Calculated properties

* galena (PbS) (space group Fm-3m), (110) surface, 6.4 Å film: DFT-PBE average distance from each atom to its closest neighbor 2.914 Å, extent of the slab's atomic coordinates along the surface normal 3.997 Å, minimum interatomic distance 2.914 Å
* NaNbSe2 (11-20) (space group P6_3/mmc, hexagonal), 5.3 Å thick film: DFT-PBEsol average distance from each atom to its closest neighbor 2.609 Å, extent of the slab's atomic coordinates along the surface normal 3.960 Å, minimum interatomic distance 2.452 Å
* cupric oxide (101) (space group P4_2/mmc, tetragonal), 5.0 Å thick film: DFT-PBEsol average distance from each atom to its closest neighbor 1.849 Å, extent of the slab's atomic coordinates along the surface normal 3.542 Å, minimum interatomic distance 1.824 Å
* ordered In0.5Ga0.5Te (11-20) (space group R-3m, rhombohedral), 6.4 Å thick film: DFT (r2SCAN) average distance from each atom to its closest neighbor 2.812 Å, extent of the slab's atomic coordinates along the surface normal 5.405 Å, minimum interatomic distance 2.530 Å
* lithium iron arsenide, film, in (100) orientation,, t ≈ 8 Å, outermost Li atoms replaced with Ag: DFT-PBE average distance from each atom to its closest neighbor 2.441 Å, thickness between the outermost atoms 6.099 Å, substituent–host nearest-neighbor distance in the film 2.658 Å
* STaTe (space group R3m, rhombohedral), nanosheet, 1L: PBE+D3(BJ) average distance from each atom to its closest neighbor 2.578 Å, thickness between the outermost atoms 3.363 Å, cell length a 3.495 Å
* FeMn (110) (space group P4/mmm, tetragonal), 6.9 Å thick film: DFT-PBEsol (remark: doubtful) average distance from each atom to its closest neighbor 2.318 Å, extent of the slab's atomic coordinates along the surface normal 5.023 Å, minimum interatomic distance 2.298 Å
* ScAgGe (space group P-62m), (10-10) surface, 9.8 Å film: DFT (r2SCAN) average distance from each atom to its closest neighbor 2.688 Å, extent of the slab's atomic coordinates along the surface normal 8.828 Å, minimum interatomic distance 2.602 Å
* AsGa3PSb (010) (space group Cm, monoclinic), 4.1 Å thick film: DFT-PBE average distance from each atom to its closest neighbor 2.402 Å, extent of the slab's atomic coordinates along the surface normal 3.105 Å, minimum interatomic distance 2.318 Å
* manganese phosphorus trisulfide (space group C2/m, monoclinic), nanosheet, 2 monolayers: r2SCAN+rVV10 (remark: not the ground state) average distance from each atom to its closest neighbor 2.147 Å, thickness between the outermost atoms 9.749 Å, mean interlayer spacing ⟨d⟩ 6.508 Å
* CeAuSb2 (space group P4/nmm), (100) surface, 8.8 Å film: DFT-PBEsol average distance from each atom to its closest neighbor 2.910 Å, extent of the slab's atomic coordinates along the surface normal 6.927 Å, minimum interatomic distance 2.708 Å
* SSeSn (110) (space group I4_1md, tetragonal), 10.6 Å thick film: DFT-PBEsol average distance from each atom to its closest neighbor 2.569 Å, extent of the slab's atomic coordinates along the surface normal 8.674 Å, minimum interatomic distance 2.477 Å
* Y2Sc3N5 (space group C2/m), (100) surface, 19.1 Å film: DFT-PBE average distance from each atom to its closest neighbor 2.185 Å, extent of the slab's atomic coordinates along the surface normal 17.75 Å, minimum interatomic distance 1.964 Å
* ordered ZrSi0.5Ge0.5 (010) (space group P2_1/m, monoclinic), 5.8 Å thick film: DFT-PBE average distance from each atom to its closest neighbor 2.598 Å, extent of the slab's atomic coordinates along the surface normal 4.228 Å, minimum interatomic distance 2.423 Å
* ordered Sn0.5Si0.5O2, film, in (010) orientation,, film thickness ca. 10 Å, Miller indices {110} in the underlying tetragonal lattice, S substitution at the outermost O positions: DFT-PBE average distance from each atom to its closest neighbor 1.908 Å, thickness between the outermost atoms 10.08 Å, substituent–host nearest-neighbor distance in the film 2.194 Å
* C3Hf2NZr2 (11-20) (space group R-3m, rhombohedral), 8.2 Å thick film: DFT-PBEsol average distance from each atom to its closest neighbor 2.204 Å, extent of the slab's atomic coordinates along the surface normal 6.467 Å, minimum interatomic distance 2.150 Å
* SnGeO4 (space group P21/c), (010) surface, 5.0 Å film: DFT-PBE average distance from each atom to its closest neighbor 1.860 Å, extent of the slab's atomic coordinates along the surface normal 4.399 Å, minimum interatomic distance 1.786 Å
* cobalt disilicide, film, in (110) orientation,, t ≈ 11 Å, outermost Si atoms replaced with Cu: DFT-PBEsol average distance from each atom to its closest neighbor 2.254 Å, thickness between the outermost atoms 9.315 Å, substituent–host nearest-neighbor distance in the film 2.302 Å
* GeNiSiTi (100) (space group Pmn2_1, orthorhombic), 3.8 Å thick film: DFT-PBEsol average distance from each atom to its closest neighbor 2.382 Å, extent of the slab's atomic coordinates along the surface normal 2.655 Å, minimum interatomic distance 2.287 Å
* C3NbTa2 (001) (space group I4/mmm, tetragonal), 20.0 Å thick film: DFT-PBEsol average distance from each atom to its closest neighbor 2.181 Å, extent of the slab's atomic coordinates along the surface normal 17.96 Å, minimum interatomic distance 2.066 Å
* Hf4CN (space group Cmmm), (010) surface, 11.3 Å film: DFT-PBEsol average distance from each atom to its closest neighbor 2.213 Å, extent of the slab's atomic coordinates along the surface normal 10.38 Å, minimum interatomic distance 2.177 Å
* AgBrCl3Li3 (100) (space group I4mm, tetragonal), 12.9 Å thick film: DFT-PBE average distance from each atom to its closest neighbor 2.479 Å, extent of the slab's atomic coordinates along the surface normal 10.57 Å, minimum interatomic distance 2.330 Å
* Br4Cr4O3S, nanosheet: DFT-PBEsol average distance from each atom to its closest neighbor 2.175 Å, thickness between the outermost atoms 5.473 Å, cell length a 6.614 Å, b lattice parameter 8.139 Å, mean interatomic distance between sulfur and its 4 nearest neighbouring atoms 2.251 Å, mean interatomic distance between oxygen and its 4 nearest neighbouring atoms 2.048 Å
* ordered InTe0.5Se0.5 (space group Pmn2_1, orthorhombic), nanosheet, 2 monolayers: r2SCAN+D3(BJ) average distance from each atom to its closest neighbor 2.700 Å, thickness between the outermost atoms 14.48 Å, mean interlayer spacing ⟨d⟩ 8.768 Å